First-principles data

Task: estimate the PBEsol result for CdSnAs$_{2}$(11$\bar{2}$0) in R$\bar{3}$m (4.0 Å thin film).
Answer: electron affinity 3.94 eV
When CdSnAs2 (I-42d) is measured, the electron affinity is 4.9 eV.

Q: What does HSE06@PBE give for the (110) surface of β-Y2Si2O7 in C2/m (10.8 Å film)?
A: The electron affinity is 1.77 eV.

Task: estimate the PW91 result for a sheet of ZrS2.
Answer: electron affinity 5.36 eV

Q: What does PBEsol give for a sheet of GeTiO3?
A: The electron affinity is 3.95 eV.